Calculated properties

- short-circuited Cu(001)/PbTiO3(001)/Cu(001) capacitor with a tetragonal P4mm film, 17 cation planes thick, ending in PbO, fcc Cu strained to fit the film, abrupt single-domain model: PBEsol with a finer k-mesh on r²SCAN+rVV10 geometries (remark: the same calculation in HSE06 missed its lab check; the electrode is strained by up to 8.7%; a band edge is near the Fermi level in r2SCAN+rVV10, so carriers may spill into the film) electron barrier height for polarization directed away from the interface 1.14 eV, electron barrier Φ_e at the interface with positive bound polarization charge 0.06 eV, p-type SBH (polarization away from the interface) 0.52 eV, Schottky barrier for holes Φ_Bp (P toward the contact) 1.59 eV
- shorted metal-ferroelectric-metal structure of Pca2_1 Hf0.5Zr0.5O2(001) with W(110) as top and bottom electrodes, 8-cation-layer monodomain film, cation-ordered, biaxially strained by -1%, sharp interfaces, bcc W electrodes strained to the film lattice, P referenced to cubic fluorite: HSE06 band edges on the r²SCAN+rVV10 line-up (remark: this method missed its lab check) electron barrier height for polarization directed away from the interface 2.11 eV, electron barrier Φ_e at the interface with positive bound polarization charge 2.33 eV, p-type SBH (polarization away from the interface) 3.69 eV, Schottky barrier for holes Φ_Bp (P toward the contact) 3.47 eV
- shorted metal-ferroelectric-metal structure of Pca2_1 Hf0.5Zr0.5O2(111) with Ru(0001) as top and bottom electrodes, 6 cation planes thick, ordered alloy, hcp Ru strained to fit the film, abrupt single-domain model, polarization counted from cubic fluorite, with Y in place of all the outermost cations and 1/2 O removed for each outermost cation at its top interface, polarized away from the top interface: PBEsol with a finer k-mesh on r²SCAN+rVV10 geometries (remark: the same calculation in HSE06 missed its lab check) electron barrier height for polarization directed away from the interface 2.23 eV, electron barrier Φ_e at the interface with positive bound polarization charge 1.71 eV, p-type SBH (polarization away from the interface) 1.78 eV, Schottky barrier for holes Φ_Bp (P toward the contact) 2.30 eV
- a shorted capacitor of tetragonal (P4mm) BaTiO3 (001) between Ni-ended NiAl(001) electrodes, 17 cation planes thick, ending in BaO, CsCl-type NiAl strained to fit the film, abrupt single-domain model: RPBE on r²SCAN+rVV10 geometries (remark: the same calculation in HSE06 missed its lab check) electron barrier height for polarization directed away from the interface 0.59 eV, electron barrier Φ_e at the interface with positive bound polarization charge 0.38 eV, p-type SBH (polarization away from the interface) 1.31 eV, Schottky barrier for holes Φ_Bp (P toward the contact) 1.52 eV
- shorted SrVO3(001)/PbZr0.5Ti0.5O3(001)/SrVO3(001) MFM stack (tetragonal P4mm ferroelectric, VO2 electrode termination), 17 cation planes thick, ending in PbO, ordered alloy, cubic perovskite SrVO3 strained to fit the film, abrupt single-domain model: PBEsol on r²SCAN+rVV10 geometries (remark: the same calculation in HSE06 missed its lab check; sensitive to spin; a band edge is near the Fermi level in r2SCAN+rVV10, so carriers may spill into the film) electron barrier height for polarization directed away from the interface 1.05 eV, electron barrier Φ_e at the interface with positive bound polarization charge -0.03 eV, p-type SBH (polarization away from the interface) 1.35 eV, Schottky barrier for holes Φ_Bp (P toward the contact) 2.44 eV
- a shorted capacitor of tetragonal (P4mm) KNbO3 (001) between TiC(001) electrodes, 16 cation planes thick, ending in NbO2 below and KO above, rock-salt TiC strained to fit the film, abrupt single-domain model, polarized toward the top interface: PBEsol with a finer k-mesh on r²SCAN+rVV10 geometries (remark: the same calculation in HSE06 missed its lab check; the electrode is strained by up to 8.1%; sensitive to the k-mesh; carriers spilled into the film in r2SCAN+rVV10, so barriers and fields reflect a pinned band edge, not the interface) electron barrier height for polarization directed away from the interface 0.06 eV, electron barrier Φ_e at the interface with positive bound polarization charge -0.40 eV, p-type SBH (polarization away from the interface) 1.49 eV, Schottky barrier for holes Φ_Bp (P toward the contact) 1.95 eV
- (0001)-oriented wurtzite AlN between shorted (111)-oriented copper electrodes, 8 cation layers thick, fcc Cu strained to match the film, abrupt interfaces, single domain: HSE06 band edges on the r²SCAN+rVV10 line-up (remark: this method missed its lab check) electron barrier height for polarization directed away from the interface 3.29 eV, electron barrier Φ_e at the interface with positive bound polarization charge 2.89 eV, p-type SBH (polarization away from the interface) 2.38 eV, Schottky barrier for holes Φ_Bp (P toward the contact) 2.77 eV
- a shorted capacitor of tetragonal (P4mm) KNbO3 (001) between VN(001) electrodes, 17 cation planes thick, ending in KO, rock-salt VN strained to fit the film, abrupt single-domain model, polarity named as it started: PBEsol with a finer k-mesh on r²SCAN+rVV10 geometries (remark: the same calculation in HSE06 missed its lab check; the film lost most of its polarization as it relaxed; carriers spilled into the film in r2SCAN+rVV10, so barriers and fields reflect a pinned band edge, not the interface; rough, as the potential in the film isn't linear) electron barrier height for polarization directed away from the interface -0.49 eV, electron barrier Φ_e at the interface with positive bound polarization charge -0.54 eV, p-type SBH (polarization away from the interface) 2.00 eV, Schottky barrier for holes Φ_Bp (P toward the contact) 2.04 eV
- a shorted capacitor of tetragonal (P4mm) PbTiO3 (001) between Pt(001) electrodes, 13 cation planes thick, ending in PbO, fcc Pt strained to fit the film, abrupt single-domain model: PBEsol on r²SCAN+rVV10 geometries (remark: the same calculation in HSE06 missed its lab check) electron barrier height for polarization directed away from the interface 1.06 eV, electron barrier Φ_e at the interface with positive bound polarization charge 0.74 eV, p-type SBH (polarization away from the interface) 0.64 eV, Schottky barrier for holes Φ_Bp (P toward the contact) 0.95 eV
- (0001)-oriented wurtzite AlN between shorted (110)-oriented molybdenum electrodes, single-domain film of 8 cation layers, sharp interfaces, bcc Mo electrodes strained to the film lattice: RPBE on r²SCAN+rVV10 geometries (remark: the same calculation in HSE06 missed its lab check) electron barrier height for polarization directed away from the interface 1.93 eV, electron barrier Φ_e at the interface with positive bound polarization charge 2.54 eV, p-type SBH (polarization away from the interface) 2.43 eV, Schottky barrier for holes Φ_Bp (P toward the contact) 1.82 eV
- a shorted capacitor of polar (Pca21) Hf0.5Zr0.5O2 (111) between N-ended VN(111) electrodes, 6 cation planes thick, ordered alloy, rock-salt VN strained to fit the film, abrupt single-domain model, polarization counted from cubic fluorite: HSE06 band edges on the r²SCAN+rVV10 line-up (remark: this method missed its lab check; the electrode is strained by up to 6.9%; an electrode reconstructed) electron barrier height for polarization directed away from the interface 2.08 eV, electron barrier Φ_e at the interface with positive bound polarization charge 1.93 eV, p-type SBH (polarization away from the interface) 3.65 eV, Schottky barrier for holes Φ_Bp (P toward the contact) 3.80 eV
- shorted capacitor of monoclinic (P21/c) HfO2 (001) between Ti-ended TiN(111) electrodes, 8 cation planes thick, clamped to the polar phase's lattice, twofold axis a along the polar phase's long axis, rock-salt TiN strained to fit the film, abrupt single-domain model: LDA on r²SCAN+rVV10 geometries (remark: the same calculation in HSE06 missed its lab check) electron barrier height averaged over both interfaces 0.37 eV, average p-type Schottky barrier height of the two interfaces 3.55 eV
- shorted metal-ferroelectric-metal structure of Pca2_1 Hf0.5Zr0.5O2(001) with Mo(110) as top and bottom electrodes, single-domain ordered-alloy slab with 6 cation planes, bcc molybdenum strained to fit it, atomically abrupt interfaces, polarization measured from the cubic fluorite structure: TASK on r²SCAN+rVV10 geometries (remark: the same calculation in HSE06 missed its lab check; the film is so thin that its interfaces distort its middle) electron barrier height for polarization directed away from the interface 1.87 eV, electron barrier Φ_e at the interface with positive bound polarization charge 1.72 eV, p-type SBH (polarization away from the interface) 3.49 eV, Schottky barrier for holes Φ_Bp (P toward the contact) 3.64 eV
- a shorted capacitor of tetragonal (P4mm) KNbO3 (001) between Au(001) electrodes, 17 cation planes thick, ending in KO, fcc Au strained to fit the film, abrupt single-domain model: r²SCAN+rVV10 (remark: the same calculation in HSE06 missed its lab check; a band edge is near the Fermi level in r2SCAN+rVV10, so carriers may spill into the film) electron barrier height for polarization directed away from the interface 1.85 eV, electron barrier Φ_e at the interface with positive bound polarization charge 1.43 eV, p-type SBH (polarization away from the interface) 0.13 eV, Schottky barrier for holes Φ_Bp (P toward the contact) 0.55 eV
- zero-bias junction of FE HfO2(001) (Pca2_1) with N-terminated ZrN(111) on both sides, t_FE = 8 cation layers, B1-ZrN strained to the FE lattice, abrupt monodomain model, P vs. cubic fluorite: HSE06 band edges on the r²SCAN+rVV10 line-up (remark: this method missed its lab check; the electrode is strained by up to 6.9%; an electrode reconstructed) electron barrier height for polarization directed away from the interface 3.01 eV, electron barrier Φ_e at the interface with positive bound polarization charge 4.22 eV, p-type SBH (polarization away from the interface) 3.20 eV, Schottky barrier for holes Φ_Bp (P toward the contact) 1.99 eV
- TaN/Al0.67Sc0.33N/TaN stack in short circuit ((0001)-oriented wurtzite film, Ta-terminated (111) electrodes), 8-cation-layer film, minority cations ordered in zigzag chains, NaCl-type TaN electrodes strained to the film's lattice, monodomain, sharp interfaces: self-consistent HSE06 on r²SCAN+rVV10 geometries (remark: the same calculation in HSE06 missed its lab check; the electrode is strained by up to 5.4%; a band edge is near the Fermi level in r2SCAN+rVV10, so carriers may spill into the film; a hybrid is unreliable in the metal) electron barrier height for polarization directed away from the interface 1.23 eV, electron barrier Φ_e at the interface with positive bound polarization charge 0.34 eV, p-type SBH (polarization away from the interface) 2.76 eV, Schottky barrier for holes Φ_Bp (P toward the contact) 3.65 eV
- short-circuited Al(001)/KNbO3(001)/Al(001) capacitor with a tetragonal P4mm film, 17 cation planes thick, ending in KO, fcc Al strained to fit the film, abrupt single-domain model: HSE06 band edges on the r²SCAN+rVV10 line-up (remark: this method missed its lab check; an electrode reconstructed; sensitive to the k-mesh; carriers spilled into the film in r2SCAN+rVV10, so barriers and fields reflect a pinned band edge, not the interface) electron barrier height for polarization directed away from the interface 0.05 eV, electron barrier Φ_e at the interface with positive bound polarization charge -0.20 eV, p-type SBH (polarization away from the interface) 2.85 eV, Schottky barrier for holes Φ_Bp (P toward the contact) 3.10 eV
- a shorted capacitor of tetragonal (P4mm) PbTiO3 (001) between Ru-ended RuAl(001) electrodes, 17 cation planes thick, ending in PbO, CsCl-type RuAl strained to fit the film, abrupt single-domain model: RPBE on r²SCAN+rVV10 geometries (remark: the same calculation in HSE06 missed its lab check; the electrode is strained by up to 8.0%) electron barrier height for polarization directed away from the interface 0.34 eV, electron barrier Φ_e at the interface with positive bound polarization charge 0.46 eV, p-type SBH (polarization away from the interface) 1.45 eV, Schottky barrier for holes Φ_Bp (P toward the contact) 1.34 eV
- NbN/Al0.75Y0.25N/NbN stack in short circuit ((0001)-oriented wurtzite film, Nb-terminated (111) electrodes), 8-cation-layer film, minority cations ordered in zigzag chains, NaCl-type NbN electrodes strained to the film's lattice, monodomain, sharp interfaces: PBEsol on r²SCAN+rVV10 geometries (remark: the same calculation in HSE06 missed its lab check; the electrode is strained by up to 7.4%; an electrode reconstructed) electron barrier height for polarization directed away from the interface 0.64 eV, electron barrier Φ_e at the interface with positive bound polarization charge 0.91 eV, p-type SBH (polarization away from the interface) 2.09 eV, Schottky barrier for holes Φ_Bp (P toward the contact) 1.82 eV
- a shorted capacitor of wurtzite Al0.67Sc0.33N (0001) between Pt(111) electrodes, 8 cation planes thick, ordered alloy with zigzag chains of the rarer cation, fcc Pt strained to fit the film, abrupt single-domain model, with 1/3 N removed for each outermost cation at its top interface, polarized toward the top interface: PBEsol with a finer k-mesh on r²SCAN+rVV10 geometries (remark: the same calculation in HSE06 missed its lab check; a band edge may be pinned at the Fermi level) electron barrier height for polarization directed away from the interface 1.35 eV, electron barrier Φ_e at the interface with positive bound polarization charge 0.13 eV, p-type SBH (polarization away from the interface) 1.11 eV, Schottky barrier for holes Φ_Bp (P toward the contact) 2.32 eV
- a shorted capacitor of wurtzite AlN (0001) between Ta(111) electrodes, 8 cation planes thick, bcc Ta strained to fit the film, abrupt single-domain model: RPBE on r²SCAN+rVV10 geometries (remark: the same calculation in HSE06 missed its lab check; an electrode reconstructed) electron barrier height for polarization directed away from the interface 2.16 eV, electron barrier Φ_e at the interface with positive bound polarization charge 2.25 eV, p-type SBH (polarization away from the interface) 2.19 eV, Schottky barrier for holes Φ_Bp (P toward the contact) 2.10 eV
- a shorted capacitor of polar (Pca21) HfO2 (001) between Pd(111) electrodes, 8 cation planes thick, fcc Pd strained to fit the film, abrupt single-domain model, polarization counted from cubic fluorite: RPBE on r²SCAN+rVV10 geometries (remark: the same calculation in HSE06 missed its lab check; the electrode is strained by up to 5.3%; an electrode reconstructed) electron barrier height for polarization directed away from the interface 2.63 eV, electron barrier Φ_e at the interface with positive bound polarization charge 3.01 eV, p-type SBH (polarization away from the interface) 1.97 eV, Schottky barrier for holes Φ_Bp (P toward the contact) 1.59 eV
- wurtzite-phase AlN (0001) layer between two grounded Ru (0001) contacts, 6 cation planes thick, hcp Ru strained to fit the film, abrupt single-domain model: HSE06 band edges on the r²SCAN+rVV10 line-up (remark: this method missed its lab check; the film is so thin that its interfaces distort its middle; sensitive to the k-mesh) electron barrier height for polarization directed away from the interface 3.14 eV, electron barrier Φ_e at the interface with positive bound polarization charge 3.29 eV, p-type SBH (polarization away from the interface) 2.53 eV, Schottky barrier for holes Φ_Bp (P toward the contact) 2.38 eV
- shorted capacitor of wurtzite Al0.67Sc0.33N (0001) on Ti-ended TiN(111) and under Ru(0001), 8 cation planes thick, ordered alloy with zigzag chains of the rarer cation, rock-salt TiN and hcp Ru strained to fit the film, abrupt single-domain model, polarized away from the top interface: LDA on r²SCAN+rVV10 geometries (remark: the same calculation in HSE06 missed its lab check; the bottom electrode is strained by up to 5.6%) electron barrier height for polarization directed away from the interface 1.28 eV, electron barrier Φ_e at the interface with positive bound polarization charge 1.37 eV, p-type SBH (polarization away from the interface) 1.52 eV, Schottky barrier for holes Φ_Bp (P toward the contact) 1.42 eV